Simulation summary

Task: estimate the harmonic transition-state theory on r2SCAN+rVV10//rev-vdW-DF2 result for CH3C(C)C(C)CH3(ads) → CH3C(C)C(C)CH2(ads) + H(ads) on the Ru(10-11) surface (remark: the same calculation in rev-vdW-DF2 missed its lab check on barriers).
Answer: log10(k1/s⁻¹), forward step, T = 200 °C 4.7, log10(k1/s⁻¹), forward step, T = 300 °C 6.0, log10(k1/s⁻¹), forward step, T = 400 °C 7.0 and log10 of the reverse rate coefficient in s⁻¹ per surface site at 300 °C, for unit coverages of the reacting species 5.5